Computed values

Ta(NMe2)5 adsorbed on a free monolayer of WS2 (coverage 0.72 per nm², intact) was studied in rev-vdW-DF2//r2SCAN+rVV10 (remark: not checked against measurements), where its adsorption energy (negative if bound) equals -0.75 eV.
Within HSE06, the Ge_La–Ge_La complex in hexagonal La₂O₃ (in its lowest form at each charge) (remark: the pair may not be bound; not checked against measurements) is found to have a transition level above valence band (+2/0) of 2.93 eV, a pressure coefficient of the transition level's height above the valence band (+2/0) of -8 meV/GPa and a pressure coefficient of the transition level's depth below the conduction band (+2/0) of 13 meV/GPa.
Within optB86b-vdW on r2SCAN geometries, vacancy-assisted Mn migration in RuSi in Pm3̄m (on Ru's site, paired with a vacancy of Ru) (remark: the same calculation in r2SCAN missed its lab check; an upper bound; sensitive to the numerical settings) is found to have an activation energy of diffusion at a fixed vacancy concentration of 4.14 eV.
Within DD-PBE0 on HSE06 geometries, F on O's site next to a vacancy of Mg in MgO in Fm-3m (charge +2, spin 3/2, about C2v symmetry, nucleus: O with 5 Mg at 2.06 to 2.08 Å, 3.01 Å from the atom with the most spin, mean of 2 alike) (remark: HSE06, which gave the structure, may spread the hole too far) is found to have an isotropic ¹⁷O hyperfine coupling a of -6.62 MHz, an axial ¹⁷O hyperfine coupling b (A∥ = a + 2b) of -5.58 MHz, a quadrupole coupling eQVzz/h of ¹⁷O of -1.24 MHz and a net spin on the atom (in its Voronoi cell) of 0.125 electrons.
Vacancy-assisted Ca migration in HfN in Fm3̄m (on Hf's site, paired with a vacancy of Hf) was studied in PBEsol on r2SCAN geometries (remark: the same calculation in r2SCAN missed its lab check), where its activation energy of diffusion at a fixed vacancy concentration equals 4.89 eV.
on Rh(100), the step Rh(cyclo-CH₂CH₂CHCHCH₂CHCHCH)(a) → Rh(a) + cyclo-CH₂CH₂CHCHCH₂CHCHCH(a) was studied in rev-vdW-DF2 (remark: this method puts whole depositions too far uphill), where its reaction energy (each species adsorbed separately) equals -0.21 eV.
An ordered monolayer of the amine C12H27N (R-NH2 → RNH2*, R = dodecyl) on pristine (111) facet of Pd was studied in BEEF-vdW on rev-vdW-DF2 geometries (remark: this kind of calculation missed its lab check; r2SCAN+rVV10's magnetism here may be an artefact), where its packing density with the lowest energy per molecule (out of 3.81, 4.36 and 5.09) equals 3.81 molecules/nm².
Within RPBE//r2SCAN+rVV10, the reaction O-SbCl2* + Sb(SiMe3)3 → O-SbCl(Sb(SiMe3)2)* + SiMe3Cl (ligand swap with a co-reactant; following O-H* + SbCl3 → O-SbCl2* + HCl; the grafted Sb is bonded to one O of the surface) on α-cristobalite SiO2(101) with 4.9 single silanols per nm² (1.63 nm² cell) (remark: not checked against measurements) is found to have an adsorption energy before reaction (negative if bound) of 0.48 eV, a reaction energy (from the separated reactants to the separated products) of -0.42 eV, a reaction energy (from the separated reactants to the adsorbed products, before desorption) of -0.04 eV and a desorption energy of the gaseous product of -0.38 eV.